Computed values

reaction Si(OH)F2-SiH3 + HF2⁻ (Si-Si cleavage, aqueous, Si cluster model), associative attack at 1 molar etchant, with 3 more water molecules included explicitly by DLPNO-CCSD(T)/CBS//B3LYP-D4 plus ωB97M-V/SMD solvation (remark: this method missed its lab check; in ωB97M-V/SMD it lies below a neighboring minimum, so is no barrier from that side) → Gibbs free energy of the fourth transition state (H transfer) relative to the separated reactants at 25 °C 34.2 kJ mol⁻¹, free energy ΔG of the fifth activated complex (2 hydrogen transfers) relative to the separate reactants at 25 °C 32.6 kJ mol⁻¹